DFT results

Crystal, Case, Functional, Calculated minimum vertical band gap [eV]
HCdOF, "(010) film, about 11 Å thick (on the ordered crystal's own axes), with Br for the outermost F", mTASK, 3.324